Calculated properties

HSE06 hybrid DFT gives V_O–Sc_Hf in monoclinic HfO₂ (charge +2, spin 1/2, on the O site with 3 Hf at a mean 2.08 Å, about C1 symmetry, nucleus: O with 1 Sc at 2.17 Å and 2 Hf at 2.19 to 2.31 Å, with the most spin) a spin-up minus spin-down p occupation in the atom's PAW sphere of 0.631 electrons.

HSE06 hybrid DFT gives Mg on Al's site next to Y on Al's site in α-Al2O3 (R-3c) (charge +2, spin 3/2, about C1 symmetry, nucleus: O with 3 Al at 1.90 to 1.95 Å, 1 O at 2.18 Å and 1 Mg at 2.41 Å, 2.79 Å from the atom with the most spin) a spin-up minus spin-down p occupation in the atom's PAW sphere of 0.529 electrons.

HSE06 hybrid DFT gives a Fe_Hf center in ordered Hf₀.₅Zr₀.₅O₂ (Pc, No. 7) (polar orthorhombic phase, Hf and Zr in alternate (001) planes, charge +1, spin 5/2, about C1 symmetry, nucleus: O with 1 Fe at 2.16 Å, 1 Hf at 2.29 Å and 1 Zr at 2.33 Å, 2.16 Å from the atom with the most spin) (remark: a lower, rearranged state exists) a spin-up minus spin-down p occupation in the atom's PAW sphere of 0.749 electrons.

HSE06 hybrid DFT predicts that Al on Y's site in cubic Y2O3 (Ia-3) (charge -1, spin 1/2, on the Y site with 6 O at a mean 2.28 Å, about C1 symmetry, nucleus: O with 4 Y at 2.21 to 2.37 Å, 2.37 Å from the atom with the most spin) has a spin-up minus spin-down p occupation in the atom's PAW sphere of 0.011 electrons.

HSE06 hybrid DFT gives Y on Zr's site next to Y on Zr's site in ZrSiO4 (I41/amd) (charge -1, spin 1/2, about Cs symmetry, nucleus: O with 1 Si at 1.62 Å, 1 Zr at 2.11 Å and 1 Y at 2.39 Å, 2.85 Å from the atom with the most spin, mean of 2 alike) a spin-up minus spin-down p occupation in the atom's PAW sphere of 0.021 electrons.

HSE06 hybrid DFT gives N on O's site next to interstitial Li in β-Ga2O3 (C2/m) (charge +1, spin 1/2, on the O site with 3 Ga at a mean 1.87 Å, about C1 symmetry, nucleus: O with 3 Ga at 1.81 to 1.94 Å, 2.94 Å from the atom with the most spin) a spin-up minus spin-down p occupation in the atom's PAW sphere of 0.019 electrons.

HSE06 hybrid DFT gives Cu on B's site in BN (F-43m) (charge +1, spin 3/2, about Td symmetry, nucleus: N with 4 B at 1.55 to 1.57 Å, 3.97 Å from the atom with the most spin, mean of 12 alike) a spin-up minus spin-down p occupation in the atom's PAW sphere of 0.029 electrons.

HSE06 hybrid DFT predicts that interstitial Ir in β-Si3N4 (P63/m) (charge -2, spin 1/2, about C3h symmetry, nucleus: N with 3 Si at 1.71 to 1.78 Å, 2.98 Å from the atom with the most spin, mean of 6 alike) (remark: this charge is never the stable one) has a spin-up minus spin-down p occupation in the atom's PAW sphere of 0.020 electrons.

HSE06 hybrid DFT predicts that a Co_Zr center in monoclinic ZrO₂ (charge -1, spin 2, about C1 symmetry, nucleus: O with 1 Co at 1.89 Å and 2 Zr at 2.06 to 2.16 Å, 1.89 Å from the atom with the most spin) has a spin-up minus spin-down p occupation in the atom's PAW sphere of 0.178 electrons.

HSE06 hybrid DFT predicts that an Au_Ti center in antiferrodistortive SrTiO₃ (charge -2, spin 1/2, about C1 symmetry, nucleus: O with 1 Ti at 1.84 Å, 1 Au at 2.10 Å and 4 Sr at 2.59 to 2.97 Å, 2.1 Å from the atom with the most spin, mean of 4 alike) (remark: this charge is never the stable one; some of the distortion may be the host's own) has a spin-up minus spin-down p occupation in the atom's PAW sphere of 0.071 electrons.

HSE06 hybrid DFT predicts that V_Al–Zr_Al in wurtzite AlN (P6₃mc, No. 186) (charge +1, spin 3/2, about Cs symmetry, nucleus: N with 3 Al at 1.89 to 1.94 Å and 1 Zr at 2.93 Å, 3.55 Å from the atom with the most spin) (remark: the ground state is unsure) has a spin-up minus spin-down p occupation in the atom's PAW sphere of 0.511 electrons.

HSE06 hybrid DFT gives V_Ga–Sn_Ga in wurtzite GaN (P6₃mc, No. 186) (charge 0, spin 1, about Cs symmetry, nucleus: N with 3 Ga at 1.87 to 1.88 Å, 3.51 Å from the atom with the most spin) a spin-up minus spin-down p occupation in the atom's PAW sphere of 0.036 electrons.

HSE06 hybrid DFT gives V_Mg–F_O in rock-salt MgO (charge +1, spin 1, about Cs symmetry, nucleus: O with 6 Mg at 2.08 to 2.14 Å, 5.11 Å from the atom with the most spin, mean of 2 alike) (remark: HSE06, which gave the structure, may spread the hole too far) a spin-up minus spin-down p occupation in the atom's PAW sphere of 0.026 electrons.

HSE06 hybrid DFT predicts that Sn_Si–S_O in α-quartz SiO₂ (P3₂21, No. 154) (charge +3, spin 1/2, about C1 symmetry, nucleus: O with 2 Si at 1.61 to 1.62 Å, 2.97 Å from the atom with the most spin) has a spin-up minus spin-down p occupation in the atom's PAW sphere of 0.017 electrons.

HSE06 hybrid DFT predicts that Na on Zn's site next to Na on Zn's site in wurtzite ZnO (P63mc) (charge -1, spin 1/2, about Cs symmetry, nucleus: O with 3 Zn at 1.92 to 1.93 Å and 1 Na at 2.19 Å, 3.3 Å from the atom with the most spin) has a spin-up minus spin-down p occupation in the atom's PAW sphere of 0.023 electrons.